Benchmark for delta-Al3Ni2

Lattice constant c
- calculated, PBE: 4.906 Å
- calculated, r2SCAN: 4.863 Å
- calculated, PBEsol: 4.872 Å
- lab: 4.9 Å (Ni2Al3 type)
- lab: 4.901 Å (hexagonal)

Density
- calculated, PBE: 4.744 g/cm³
- calculated, PBEsol: 4.882 g/cm³
- calculated, r2SCAN: 4.873 g/cm³
- lab: 4.76 g/cm³ (hexagonal)

Melting point
- calculated, r2SCAN: 1728 K
- lab: 1133 °C, or 1406 K
- lab: 1405 K